Relaxed structures from a DFT study of Zr on Mg's site in MgZnSe2 (P-4m2)

They can include metastable forms and reference structures, such as a clean host or a free molecule. Learned potentials proposed many of the starting structures, and made any amorphous part.

A periodic cell (Mg11Se24Zn12Zr, charge +2), relaxed in r2SCAN+rVV10 with forces of up to 0.31 eV/Å left:
48
Lattice="-4.0806 -8.1612 -5.8158 4.0806 -8.1612 5.8158 -8.1612 4.0806 5.8158" pbc="T T T"
Zr -4.077 -8.165 -5.808
Zn -6.236 -6.138 -2.841
Se -2.06 -12.226 -1.518
Se -6.112 -8.177 -1.53
Se -2.042 -8.171 -1.517
Se -6.133 -4.087 -1.544
Se -2.066 -4.101 -1.531
Mg -4.082 -8.164 0.02
Mg -8.103 -4.084 0.048
Mg -4.108 -4.113 0.003
Se -0.011 -14.262 1.549
Se -4.078 -10.203 1.543
Se -0.008 -10.197 1.545
Se -8.135 -6.139 1.517
Se -4.076 -6.131 1.53
Se 0.004 -6.127 1.535
Se -4.098 -2.052 1.496
Se 0.003 -2.073 1.543
Se -8.148 -2.023 1.51
Zn -2.049 -10.193 2.921
Zn -6.115 -10.068 2.85
Zn -6.098 -6.105 2.911
Zn -2.048 -6.117 2.898
Zn -6.117 -2.06 2.902
Zn -10.08 -6.112 2.955
Zn -10.086 -2.064 2.962
Zn -2.164 -2.05 2.957
Se -6.109 -12.239 4.267
Se -2.018 -8.152 4.271
Se 2.037 -8.153 4.259
Se -6.112 -8.135 4.307
Se -6.13 -4.077 4.282
Se -2.037 -4.081 4.271
Se -6.114 -0.02 4.287
Mg -4.05 -8.152 5.795
Mg -8.162 -8.092 5.776
Mg -8.146 -4.084 5.819
Mg -4.084 -4.076 5.779
Mg -0.03 -4.051 5.815
Mg -8.166 -0.075 5.762
Mg -4.074 -0.009 5.807
Mg -0.055 -8.156 5.852
Se -4.081 -6.109 7.323
Se -0.021 -6.099 7.334
Se -4.064 -2.049 7.331
Zn -6.111 -6.23 8.645
Zn -6.101 -1.914 8.634
Zn -2.062 -6.231 8.664

A periodic cell (Mg11Se24Zn12Zr, atomic moments summing to 1.3 μB), relaxed in r2SCAN+rVV10:
48
Lattice="-4.0806 -8.1612 -5.8158 4.0806 -8.1612 5.8158 -8.1612 4.0806 5.8158" pbc="T T T"
Zr -4.073 -8.165 -5.803
Zn -2.004 -10.222 -2.857
Zn -6.141 -6.101 -2.868
Zn -2.008 -6.089 -2.857
Se -2.023 -12.277 -1.516
Se -6.128 -8.156 -1.515
Se -2.026 -8.156 -1.523
Se -6.129 -4.057 -1.502
Se -2.034 -4.045 -1.502
Mg -4.071 -8.148 -0.014
Mg -8.179 -4.071 0.002
Mg -4.082 -4.072 0.01
Se -4.057 -10.194 1.492
Se -0.019 -10.211 1.498
Se -8.169 -6.114 1.525
Se -4.083 -6.118 1.524
Se -0.02 -6.114 1.503
Se -8.17 -2.035 1.529
Se -4.076 -2.033 1.535
Se 0.008 -14.211 1.623
Se 0.006 -2.109 1.63
Zn -6.103 -10.178 2.849
Zn -2.04 -10.202 2.901
Zn -6.125 -6.12 2.902
Zn -2.044 -6.121 2.903
Zn -6.124 -2.038 2.901
Zn -2.066 -2.057 2.958
Se -6.06 -12.243 4.187
Se 1.988 -8.168 4.194
Se -6.126 -8.169 4.271
Se -2.045 -8.165 4.278
Se -6.124 -4.08 4.281
Se -2.05 -4.105 4.314
Se -6.13 0.009 4.276
Mg -8.15 -8.176 5.814
Mg -4.085 -8.176 5.793
Mg 0.005 -8.179 5.79
Mg -8.155 -4.08 5.815
Mg -4.095 -4.091 5.819
Mg 0.01 -4.091 5.81
Mg -8.154 0.015 5.819
Mg -4.095 0.012 5.808
Se -4.087 -6.143 7.32
Se 0.031 -6.145 7.315
Se -4.084 -2.034 7.318
Zn -6.14 -6.147 8.671
Zn -2.022 -6.148 8.661
Zn -6.136 -2.025 8.673

A periodic cell (Mg11Se24Zn12Zr, charge -2), relaxed in r2SCAN+rVV10:
48
Lattice="-4.0806 -8.1612 -5.8158 4.0806 -8.1612 5.8158 -8.1612 4.0806 5.8158" pbc="T T T"
Zn -6.255 -7.198 -3.816
Se -2.139 -12.093 -1.573
Se -6.173 -4.118 -1.598
Se -6.163 -8.178 -1.524
Se -1.999 -8.126 -1.47
Se -2.033 -4.091 -1.439
Mg -8.118 -4.039 -0.051
Mg -4.208 -4.03 -0.065
Mg -4.132 -12.162 -0.025
Mg -8.18 -8.117 0.01
Mg -4.106 -8.091 -0.036
Mg 0.005 -8.123 0.125
Mg -0.005 -4.123 0.092
Se -0.075 -10.323 1.404
Se -4.034 -10.124 1.503
Se -8.15 -6.061 1.523
Se -4.1 -6.062 1.505
Se -8.096 -2.018 1.528
Se -4.109 -2.021 1.526
Se 0.046 -1.954 1.472
Se 0.064 -6.103 1.592
Se 0.167 -14.155 1.739
Zn 1.918 -10.445 2.766
Zn -1.987 -6.128 2.83
Zn -6.047 -10.187 2.88
Zn -6.104 -6.086 2.917
Zn -10.181 -6.018 2.913
Zn -6.09 -2.026 2.939
Zn -2.039 -2.024 2.88
Zn -2.012 -10.237 2.964
Zn -10.03 -2.025 3.002
Se 1.79 -8.364 4.035
Se -2.086 -4.08 4.248
Se -6.099 -8.133 4.273
Se -2.008 -8.142 4.281
Se -6.145 -4.059 4.332
Se -6.159 0.028 4.32
Se -6.206 -12.189 4.384
Mg -8.23 -8.365 5.713
Mg -4.042 -8.157 5.778
Zr 3.623 -7.867 5.795
Mg -4.081 -4.069 5.829
Mg 0.062 -8.066 5.876
Se -4.15 -6.14 7.327
Se -0.245 -5.984 7.35
Se -4.003 -2.009 7.309
Zn -2.172 -6.056 8.794
Zn -5.009 -2.011 9.578

A periodic cell (Mg11Se24Zn12Zr, charge -2, atomic moments summing to 1.1 μB), relaxed in r2SCAN+rVV10:
48
Lattice="-4.0806 -8.1612 -5.8158 4.0806 -8.1612 5.8158 -8.1612 4.0806 5.8158" pbc="T T T"
Zn -6.164 -7.211 -3.85
Zn -2.005 -10.182 -2.849
Se -6.158 -4.12 -1.559
Se -2.045 -12.251 -1.502
Se -6.112 -8.147 -1.488
Se -1.966 -8.157 -1.448
Se -2.023 -4.05 -1.44
Mg -8.141 -8.103 -0.005
Mg -4.067 -8.105 -0.009
Mg -8.134 -4.046 -0.034
Mg -4.184 -4.019 -0.036
Mg -4.085 -12.199 0.05
Mg 0.046 -8.164 0.089
Mg 0.014 -3.955 0.068
Se -0.11 -10.312 1.419
Se -4.047 -10.128 1.537
Se -4.043 -6.066 1.532
Se 0.01 -6.048 1.512
Se -8.134 -6.077 1.55
Se -8.078 -2.035 1.562
Se -4.065 -2.026 1.561
Se 0.078 -1.92 1.572
Se 0.22 -14.2 1.7
Zn -6.083 -10.201 2.916
Zn -6.078 -6.086 2.914
Zn -2.008 -6.129 2.946
Zn -6.061 -2.021 2.937
Zn -1.983 -1.996 2.921
Zn -2.033 -10.234 3.02
Zn -10.048 -2.031 3.015
Se 1.759 -8.283 3.916
Se -6.079 -8.135 4.281
Se -1.955 -8.143 4.342
Se -6.094 -4.062 4.343
Se -2.018 -4.07 4.293
Se -6.137 0.038 4.333
Se -6.22 -12.154 4.39
Zr 3.596 -7.951 5.71
Mg -8.138 -8.355 5.786
Mg -4.024 -8.188 5.803
Mg -4.033 -4.083 5.837
Mg 0.172 -8.037 5.948
Se -4.13 -6.154 7.322
Se -4.044 -2.006 7.319
Se -0.233 -5.983 7.421
Zn -6.227 -6.34 8.547
Zn -6.066 -1.996 8.72
Zn -2.167 -6.024 8.824

A periodic cell (Mg11Se24Zn12Zr, charge -4), relaxed in r2SCAN+rVV10:
48
Lattice="-4.0806 -8.1612 -5.8158 4.0806 -8.1612 5.8158 -8.1612 4.0806 5.8158" pbc="T T T"
Zn -6.161 -7.197 -3.85
Se -6.06 -4.057 -1.618
Se -2.203 -11.75 -1.465
Se -6.042 -8.165 -1.51
Se -1.915 -8.087 -1.511
Se -1.919 -4.116 -1.454
Mg -8.07 -4.074 -0.158
Mg -4.098 -3.995 -0.087
Mg -8.086 -8.202 -0.028
Mg -3.993 -8.18 0.014
Mg -4.138 -12.042 0.159
Se -0.038 -10.258 1.392
Se -8.1 -6.085 1.437
Se 0.014 -1.905 1.434
Se -4.056 -6.048 1.468
Se -8.025 -2.059 1.45
Se -4.004 -1.98 1.495
Se 0.074 -6.074 1.619
Se 0.25 -14.049 1.733
Se -4.138 -10.044 1.664
Zn -10.17 -5.896 2.739
Zn -1.986 -6.127 2.847
Zn -2.043 -10.18 2.877
Zn -6.087 -6.113 2.862
Zn -6.007 -2.066 2.865
Zn -9.951 -2.013 2.948
Zn -1.963 -2.044 2.928
Zn -7.476 -10.237 3.668
Se 1.943 -8.54 3.974
Se -6.113 -8.111 4.23
Se -1.892 -8.125 4.295
Se -6.091 -4.085 4.269
Se -2.025 -4.094 4.29
Se -6.098 -0.05 4.285
Se -6.17 -12.361 4.399
Zn 2.299 -5.944 4.458
Mg -8.211 -8.25 5.697
Mg -4.015 -8.22 5.657
Zr 3.695 -7.731 5.743
Mg 0.3 -7.962 5.812
Mg -4.045 -4.071 5.833
Mg -8.072 -3.994 5.916
Mg -8.061 -0.006 5.924
Se -4.092 -6.228 7.229
Se -4.246 -2.035 7.212
Se -0.232 -5.988 7.384
Zn -6.163 -6.449 8.496
Zn -2.169 -6.14 8.769

A periodic cell (Mg11Se24Zn12Zr, charge -4, atomic moments summing to 1.2 μB), relaxed in r2SCAN+rVV10:
48
Lattice="-4.0806 -8.1612 -5.8158 4.0806 -8.1612 5.8158 -8.1612 4.0806 5.8158" pbc="T T T"
Zn -6.129 -7.229 -3.89
Se -6.102 -4.036 -1.571
Se -2.188 -12.033 -1.531
Se -6.085 -8.152 -1.51
Se -1.962 -8.105 -1.491
Se -1.941 -4.023 -1.443
Zr -0.272 -15.858 -0.092
Mg -4.113 -3.993 -0.087
Mg -4.043 -8.178 0.015
Mg -8.117 -8.139 -0.019
Mg -8.048 -4.056 -0.044
Mg -4.147 -12.073 0.096
Mg 0.033 -8.109 0.101
Mg 0.062 -4.037 0.113
Se -0.108 -10.305 1.349
Se -8.128 -6.085 1.523
Se -4.052 -6.047 1.464
Se -8.073 -2.021 1.518
Se -4.05 -2.011 1.531
Se 0.024 -1.884 1.461
Se -4.155 -10.085 1.62
Se 0.052 -6.071 1.561
Se 0.154 -14.011 1.859
Zn 1.894 -10.407 2.698
Zn -2.081 -10.193 2.878
Zn -6.063 -6.073 2.872
Zn -1.981 -6.126 2.853
Zn -10.221 -5.997 2.866
Zn -6.048 -2.045 2.915
Zn -1.975 -2.012 2.911
Zn -10.026 -1.972 2.998
Zn -7.059 -10.246 3.767
Se 1.818 -8.389 3.981
Se -1.939 -8.129 4.294
Se -6.06 -8.025 4.307
Se -6.114 -4.063 4.306
Se -2.057 -4.08 4.269
Se -6.117 -0.017 4.303
Se -6.085 -12.421 4.427
Mg -8.226 -8.414 5.679
Mg -3.996 -8.169 5.744
Mg -4.06 -4.058 5.834
Mg 0.221 -8.044 5.864
Se -4.091 -2.004 7.247
Se -4.145 -6.16 7.287
Se -0.229 -5.997 7.326
Zn -2.158 -6.138 8.726
Zn -5.422 -2.031 9.459

A periodic cell (Mg11Se24Zn12Zr, charge -3, atomic moments summing to 0.6 μB), relaxed in r2SCAN+rVV10 with forces of up to 0.29 eV/Å left:
48
Lattice="-4.0806 -8.1612 -5.8158 4.0806 -8.1612 5.8158 -8.1612 4.0806 5.8158" pbc="T T T"
Zn -6.159 -7.204 -3.874
Se -6.087 -4.09 -1.614
Se -2.217 -11.988 -1.529
Se -6.077 -8.149 -1.527
Se -1.978 -8.102 -1.488
Se -1.968 -4.051 -1.456
Zr -0.327 -15.893 -0.069
Mg -8.01 -4.064 -0.057
Mg -4.135 -4.011 -0.075
Mg -4.053 -8.18 0.032
Mg -8.108 -8.136 -0.03
Mg -4.165 -12.068 0.12
Mg 0.031 -8.088 0.095
Mg 0.052 -4.065 0.098
Se -0.096 -10.266 1.394
Se -8.123 -6.091 1.511
Se -4.06 -6.056 1.483
Se -8.035 -2.036 1.512
Se -4.037 -2.002 1.517
Se -0.002 -1.913 1.482
Se -4.183 -10.087 1.645
Se 0.056 -6.069 1.586
Se 0.243 -14.025 1.738
Zn -10.202 -5.969 2.842
Zn -2.101 -10.213 2.89
Zn -6.075 -6.097 2.872
Zn -1.987 -6.129 2.857
Zn -6.021 -2.06 2.917
Zn -1.998 -2.04 2.945
Zn -9.973 -1.992 2.995
Zn -7.024 -10.238 3.651
Se 1.843 -8.362 3.978
Se -6.066 -8.057 4.319
Se -1.936 -8.143 4.29
Se -6.117 -4.084 4.303
Se -2.061 -4.095 4.289
Se -6.114 -0.023 4.305
Se -6.087 -12.38 4.433
Mg -8.247 -8.281 5.668
Mg -3.985 -8.18 5.755
Mg -4.074 -4.068 5.833
Mg 0.176 -8.026 5.859
Se -4.128 -2.004 7.246
Se -4.131 -6.164 7.293
Se -0.22 -5.992 7.362
Zn -6.238 -6.35 8.522
Zn -2.161 -6.144 8.746
Zn -5.406 -1.946 9.497

A periodic cell (Mg11Se24Zn12Zr, charge -1, atomic moments summing to 0.7 μB), relaxed in r2SCAN+rVV10:
48
Lattice="-4.0806 -8.1612 -5.8158 4.0806 -8.1612 5.8158 -8.1612 4.0806 5.8158" pbc="T T T"
Zn -6.192 -7.263 -3.779
Se -6.139 -4.169 -1.589
Se -2.043 -12.258 -1.503
Se -2.013 -8.138 -1.524
Se -2.041 -4.05 -1.484
Se -6.122 -8.197 -1.448
Mg -8.113 -4.052 -0.068
Mg -8.164 -8.112 0.005
Mg -4.065 -8.121 0.006
Mg -4.182 -4.035 -0.046
Mg 0.001 -4.044 0.008
Mg -4.086 -12.212 0.066
Se -0.09 -10.19 1.49
Se -4.052 -10.143 1.548
Se -8.141 -6.071 1.533
Se -4.04 -6.072 1.522
Se -0.034 -6.086 1.51
Se -8.066 -2.034 1.518
Se -4.061 -2.035 1.544
Se 0.204 -14.091 1.59
Se 0.006 -2.08 1.624
Zn -6.096 -10.186 2.91
Zn -10.139 -6.117 2.941
Zn -6.072 -6.071 2.891
Zn -10.036 -1.996 2.93
Zn -6.063 -2.006 2.913
Zn -2.059 -10.259 3.043
Zn -2.042 -6.152 2.967
Zn -2.064 -2.062 2.997
Se 1.954 -8.207 4.059
Se -1.937 -8.165 4.344
Se -6.064 -8.112 4.261
Se -2.039 -4.12 4.342
Se -6.105 -4.048 4.312
Se -6.135 0.039 4.312
Se -6.218 -12.158 4.379
Mg -4.013 -8.166 5.795
Mg -8.109 -8.109 5.766
Mg -8.149 -4.06 5.828
Mg -4.077 -4.073 5.848
Mg 0.17 -8.058 5.922
Zr 3.756 -8.033 5.971
Se -4.129 -6.141 7.324
Se -4.073 -2.003 7.34
Se -0.192 -6.018 7.42
Zn -6.194 -6.238 8.596
Zn -6.138 -1.979 8.646
Zn -2.158 -6.037 8.793

A periodic cell (Mg11Se24Zn12Zr, charge +1, atomic moments summing to 0.7 μB), relaxed in r2SCAN+rVV10:
48
Lattice="-4.0806 -8.1612 -5.8158 4.0806 -8.1612 5.8158 -8.1612 4.0806 5.8158" pbc="T T T"
Zn -6.189 -6.114 -2.864
Se -2.044 -12.253 -1.526
Se -6.13 -8.164 -1.529
Se -2.036 -8.161 -1.524
Se -6.145 -4.07 -1.527
Se -2.058 -4.073 -1.519
Mg -4.083 -8.154 -0.009
Mg -8.161 -4.078 0.015
Mg -4.106 -4.093 0.001
Se -4.071 -10.197 1.504
Se -0.015 -10.216 1.508
Se -8.163 -6.123 1.515
Se -4.086 -6.125 1.52
Se -0.014 -6.113 1.507
Se -8.166 -2.031 1.511
Se -4.093 -2.041 1.506
Se -0.004 -14.261 1.587
Se -0.01 -2.072 1.589
Zn -6.112 -10.135 2.839
Zn -2.046 -10.199 2.899
Zn -10.139 -6.124 2.947
Zn -6.117 -6.117 2.9
Zn -2.051 -6.115 2.894
Zn -2.121 -2.055 2.947
Zn -10.14 -2.034 2.949
Zn -6.126 -2.048 2.895
Se -6.107 -12.237 4.207
Se 2.027 -8.166 4.204
Se -6.121 -8.161 4.279
Se -2.027 -8.159 4.263
Se -6.129 -4.079 4.274
Se -2.051 -4.091 4.289
Se -6.13 0 4.272
Mg -8.157 -8.154 5.788
Mg -4.067 -8.167 5.782
Mg -0.014 -8.169 5.804
Mg -8.153 -4.084 5.81
Mg -4.096 -4.084 5.797
Mg -0.012 -4.072 5.803
Mg -8.167 -0.015 5.785
Mg -4.094 0.006 5.8
Zr -8.161 4.073 5.813
Se -4.085 -6.132 7.312
Se 0.006 -6.125 7.31
Se -4.082 -2.037 7.314
Zn -6.129 -1.979 8.649
Zn -6.13 -6.188 8.653
Zn -2.04 -6.18 8.656

A periodic cell (Mg11Se24Zn12Zr, charge -2), relaxed in r2SCAN+rVV10:
48
Lattice="-4.0806 -8.1612 -5.8158 4.0806 -8.1612 5.8158 -8.1612 4.0806 5.8158" pbc="T T T"
Zn -6.144 -7.289 -3.826
Se -6.111 -4.107 -1.605
Se -2.162 -12.052 -1.516
Se -6.073 -8.193 -1.525
Se -2.008 -8.101 -1.512
Se -1.997 -4.029 -1.471
Zr -0.33 -15.914 -0.076
Mg -4.156 -4.027 -0.072
Mg -8.122 -8.106 -0.05
Mg -8.02 -4.048 -0.032
Mg -4.14 -12.096 0.117
Mg -4.055 -8.199 0.05
Mg 0.011 -8.051 0.07
Mg 0.028 -4.056 0.081
Se -0.083 -10.191 1.442
Se -8.133 -6.088 1.515
Se -4.052 -6.068 1.479
Se -8.072 -2.018 1.522
Se -4.04 -2.03 1.538
Se 0.014 -1.898 1.466
Se 0.198 -14.025 1.641
Se -4.188 -10.123 1.649
Se 0.068 -6.049 1.574
Zn -1.973 -6.139 2.847
Zn -2.12 -10.227 2.916
Zn -6.07 -6.085 2.854
Zn -10.191 -6.003 2.857
Zn -6.047 -2.055 2.918
Zn -1.988 -2.091 2.95
Zn -10.023 -1.979 2.984
Zn -6.941 -10.242 3.614
Se 1.826 -8.263 4.054
Se -6.055 -8.055 4.302
Se -1.982 -8.145 4.293
Se -6.131 -4.081 4.295
Se -2.038 -4.126 4.297
Se -6.129 -0.017 4.304
Se -6.148 -12.42 4.499
Mg -8.185 -8.141 5.685
Mg -4.007 -8.151 5.788
Mg -4.078 -4.069 5.802
Mg 0.066 -8.083 5.883
Se -4.06 -1.996 7.212
Se -4.122 -6.121 7.324
Se -0.147 -6.026 7.371
Zn -6.221 -6.286 8.558
Zn -2.118 -6.165 8.731
Zn -5.32 -1.944 9.361

A periodic cell (Mg11Se24Zn12Zr, charge -2), relaxed in r2SCAN+rVV10:
48
Lattice="-4.0806 -8.1612 -5.8158 4.0806 -8.1612 5.8158 -8.1612 4.0806 5.8158" pbc="T T T"
Zn -6.137 -7.304 -3.828
Se -6.123 -4.117 -1.596
Se -2.169 -12.047 -1.521
Se -6.079 -8.205 -1.526
Se -2.029 -8.103 -1.5
Se -2.009 -4.016 -1.473
Zr -0.324 -15.906 -0.084
Mg -8.129 -8.091 -0.055
Mg -4.161 -4.035 -0.068
Mg -8.027 -4.044 -0.017
Mg -4.141 -12.116 0.112
Mg -4.076 -8.21 0.063
Mg -0.004 -8.054 0.072
Mg 0.015 -4.058 0.078
Se -0.109 -10.195 1.444
Se -8.141 -6.084 1.524
Se -4.06 -6.077 1.484
Se -8.085 -2.016 1.537
Se -4.045 -2.035 1.537
Se 0.011 -1.902 1.463
Se 0.194 -14.026 1.646
Se 0.054 -6.05 1.563
Se -4.225 -10.145 1.674
Zn 1.92 -10.349 2.743
Zn -1.973 -6.144 2.844
Zn -2.135 -10.231 2.941
Zn -6.073 -6.078 2.861
Zn -10.206 -5.998 2.864
Zn -1.989 -2.103 2.945
Zn -6.05 -2.05 2.92
Zn -10.042 -1.974 3.002
Zn -6.744 -10.239 3.444
Se 1.842 -8.242 4.031
Se -1.982 -8.148 4.299
Se -6.057 -8.044 4.314
Se -6.14 -4.075 4.3
Se -2.045 -4.133 4.299
Se -6.137 -0.01 4.304
Se -6.145 -12.407 4.483
Mg -8.195 -8.149 5.688
Mg -4.004 -8.149 5.799
Mg -4.085 -4.069 5.802
Mg 0.089 -8.094 5.867
Se -4.085 -1.985 7.206
Se -4.132 -6.116 7.326
Se -0.146 -6.042 7.366
Zn -2.121 -6.167 8.721
Zn -5.175 -1.916 9.447

A periodic cell (Mg11Se24Zn12Zr, charge -1, atomic moments summing to 0.7 μB), relaxed in r2SCAN+rVV10:
48
Lattice="-4.0806 -8.1612 -5.8158 4.0806 -8.1612 5.8158 -8.1612 4.0806 5.8158" pbc="T T T"
Zn -6.174 -6.103 -2.847
Se -2.173 -12.063 -1.538
Se -6.095 -8.153 -1.532
Se -2.024 -8.162 -1.486
Se -1.978 -4.091 -1.498
Se -6.098 -4.033 -1.546
Mg -8.147 -8.153 -0.025
Mg -8.1 -4.085 0.005
Mg -4.057 -4.071 -0.032
Mg -4.143 -12.116 0.058
Mg -4.072 -8.224 0.059
Mg 0.012 -8.096 0.082
Mg 0.037 -4.088 0.085
Se -0.011 -10.274 1.432
Se -0.027 -1.87 1.421
Se -8.169 -6.117 1.509
Se -4.08 -6.099 1.482
Se -8.157 -2.04 1.512
Se -4.089 -2.044 1.52
Se -4.2 -10.169 1.627
Se 0.079 -6.087 1.587
Se 0.04 -14.183 1.679
Zn -2.085 -10.181 2.762
Zn -1.981 -6.099 2.808
Zn -10.243 -6.024 2.843
Zn -6.107 -6.071 2.853
Zn -6.114 -2.071 2.921
Zn -2.026 -2.032 2.89
Zn -10.108 -2.058 3.012
Zn -6.929 -10.184 3.552
Se -5.981 -12.398 4.214
Se 1.9 -8.357 4.173
Se -2.039 -8.159 4.223
Se -6.079 -8.026 4.304
Se -6.147 -4.086 4.287
Se -2.05 -4.075 4.256
Se -6.124 -0.034 4.281
Zr -8.202 -11.88 5.582
Mg -8.216 -8.252 5.669
Mg -4.04 -8.176 5.767
Mg -0.053 -8.193 5.781
Mg -4.08 -4.075 5.782
Se -4.13 -2.028 7.218
Se -4.049 -6.144 7.296
Se 0.05 -6.13 7.266
Zn -6.145 -6.294 8.585
Zn -1.998 -6.259 8.636
Zn -5.328 -1.981 9.459

A periodic cell (Mg23Se48Zn24Zr, charge +2), relaxed in r2SCAN+rVV10:
96
Lattice="0 8.1612 11.6317 8.1612 -12.2419 0 8.1612 12.2419 0" pbc="T T T"
Mg 8.159 -4.078 0.002
Mg 4.135 0.005 0.035
Mg 8.16 0.005 -0.001
Mg 12.187 0.004 0.033
Zr 16.319 0.004 0.006
Mg 4.099 4.101 0
Mg 8.16 4.089 0.009
Se 8.162 -10.207 1.549
Se 8.161 -6.127 1.53
Se 4.104 -2.045 1.516
Se 8.161 -2.036 1.522
Se 12.219 -2.045 1.516
Se 8.162 2.044 1.525
Se 4.106 2.052 1.519
Se 12.218 2.051 1.518
Se 4.085 6.127 1.526
Se 8.16 6.137 1.536
Se 12.238 6.126 1.526
Se 8.158 10.213 1.547
Zn 6.114 -6.112 2.89
Zn 10.208 -6.111 2.889
Zn 6.148 -2.035 2.922
Zn 10.175 -2.036 2.921
Zn 6.149 2.049 2.928
Zn 10.175 2.049 2.927
Zn 6.116 6.114 2.904
Zn 10.205 6.114 2.902
Zn 2.174 2.038 2.985
Zn 14.149 2.037 2.984
Zn 5.987 10.194 2.986
Zn 10.331 10.198 2.979
Se 6.118 -4.083 4.281
Se 10.204 -4.083 4.281
Se 2.036 -0.003 4.309
Se 6.114 0.002 4.29
Se 10.208 0.002 4.29
Se 14.283 -0.004 4.309
Se 2.037 4.089 4.281
Se 6.12 4.09 4.294
Se 10.199 4.089 4.293
Se 14.283 4.087 4.282
Se 6.126 8.157 4.294
Se 10.191 8.16 4.288
Mg 8.16 -4.077 5.781
Mg 4.094 0.005 5.833
Mg 8.161 0.021 5.795
Mg 12.225 0.003 5.834
Mg 4.083 4.086 5.814
Mg 8.159 4.089 5.817
Mg 12.233 4.086 5.813
Mg 4.069 8.163 5.809
Mg 8.159 8.171 5.831
Mg 12.247 8.165 5.802
Mg 8.159 12.245 5.849
Mg 8.159 16.306 5.803
Se 8.16 -6.114 7.32
Se 8.164 -2.039 7.319
Se 4.079 2.049 7.338
Se 8.161 2.042 7.333
Se 12.242 2.049 7.338
Se 4.084 6.132 7.346
Se 8.16 6.128 7.34
Se 12.234 6.136 7.342
Se 12.235 10.192 7.348
Se 8.161 14.293 7.347
Se 4.09 10.192 7.351
Se 8.161 10.204 7.351
Zn 6.123 -1.904 8.642
Zn 10.202 -1.901 8.646
Zn 2.039 5.997 8.646
Zn 14.278 5.996 8.643
Zn 6.124 2.069 8.701
Zn 10.197 2.07 8.701
Zn 6.134 6.115 8.73
Zn 10.187 6.116 8.73
Zn 6.134 10.209 8.742
Zn 10.191 10.21 8.739
Zn 6.115 14.262 8.711
Zn 10.205 14.263 8.711
Se 6.11 0.026 10.109
Se 10.212 0.029 10.112
Se 2.047 4.065 10.113
Se 6.126 4.083 10.104
Se 10.192 4.084 10.103
Se 14.269 4.065 10.111
Se 2.022 8.169 10.09
Se 6.116 8.161 10.1
Se 10.206 8.162 10.099
Se 14.299 8.167 10.085
Se 6.128 12.245 10.108
Se 10.194 12.245 10.107
Mg 8.16 0.057 11.59
Mg 4.098 4.07 11.628
Mg 12.218 4.07 11.627
Mg 12.222 12.261 11.63
Mg 8.157 16.272 11.592

A periodic cell (Mg23Se48Zn24Zr, atomic moments summing to 1.3 μB), relaxed in r2SCAN+rVV10:
96
Lattice="0 8.1612 11.6317 8.1612 -12.2419 0 8.1612 12.2419 0" pbc="T T T"
Mg 8.17 -8.16 0
Mg 4.079 -4.081 -0.001
Mg 8.167 -4.081 -0.001
Mg 12.252 -4.083 0.001
Mg 8.168 8.155 0.004
Se 8.166 -6.117 1.524
Se 4.072 -2.041 1.527
Se 8.165 -2.042 1.522
Se 12.256 -2.042 1.527
Se 4.075 2.038 1.524
Se 8.165 2.036 1.515
Se 12.257 2.035 1.522
Se 4.086 6.116 1.523
Se 8.166 6.107 1.519
Se 12.244 6.115 1.52
Se 8.176 -10.145 1.607
Se 8.166 10.141 1.612
Zn 6.122 -6.12 2.898
Zn 10.207 -6.117 2.902
Zn 6.122 -2.037 2.896
Zn 10.207 -2.037 2.896
Zn 6.125 2.034 2.891
Zn 10.207 2.03 2.887
Zn 14.269 2.058 2.942
Zn 6.127 6.111 2.9
Zn 10.206 6.109 2.9
Zn 2.073 2.061 2.958
Zn 6.1 10.179 2.959
Zn 10.231 10.181 2.958
Se 6.123 -4.077 4.275
Se 10.207 -4.075 4.277
Se 2.049 0.001 4.306
Se 6.124 0.001 4.28
Se 10.209 0 4.281
Se 14.287 0.003 4.298
Se 2.064 4.105 4.315
Se 6.137 4.067 4.274
Se 10.2 4.064 4.272
Se 14.269 4.099 4.306
Se 6.115 8.13 4.31
Se 10.218 8.131 4.309
Mg 8.164 -4.08 5.799
Mg 4.091 0.01 5.817
Mg 8.166 0.008 5.802
Mg 12.245 0.014 5.811
Mg 0.002 4.074 5.811
Mg 4.112 4.072 5.817
Mg 8.168 4.078 5.813
Mg 12.224 4.072 5.813
Mg 4.073 8.15 5.818
Mg 12.258 8.148 5.819
Mg 8.166 8.151 5.824
Mg 8.166 12.237 5.826
Se 8.166 -6.125 7.321
Se 8.167 -2.035 7.32
Se 8.166 2.039 7.344
Se 4.108 6.105 7.333
Se 12.227 6.103 7.335
Se 4.106 10.211 7.316
Se 8.164 10.193 7.347
Se 12.23 10.205 7.323
Se 8.167 14.281 7.346
Se 4.088 2.04 7.354
Se 12.244 2.042 7.352
Se 8.162 6.113 7.353
Zn 6.113 -2.023 8.683
Zn 10.225 -2.022 8.675
Zn 6.13 2.035 8.734
Zn 10.203 2.037 8.731
Zn 2.058 6.097 8.676
Zn 6.128 6.116 8.738
Zn 10.2 6.116 8.729
Zn 14.275 6.09 8.682
Zn 6.125 10.197 8.726
Zn 10.204 10.196 8.723
Zn 6.127 14.28 8.729
Zn 10.205 14.281 8.732
Se 2.097 8.16 10.025
Se 14.227 8.155 10.026
Se 6.133 -0.013 10.104
Se 10.205 -0.013 10.1
Se 2.041 4.088 10.103
Se 6.124 4.075 10.113
Se 10.21 4.078 10.11
Se 14.292 4.082 10.105
Se 6.128 8.159 10.108
Se 10.2 8.158 10.106
Se 6.124 12.236 10.104
Se 10.213 12.234 10.103
Zr -0.001 8.158 11.627
Mg 4.084 8.16 11.629
Mg 8.163 8.158 11.63
Mg 12.238 8.156 11.628
Mg 4.083 12.238 11.628
Mg 8.168 12.236 11.623
Mg 12.253 12.234 11.628
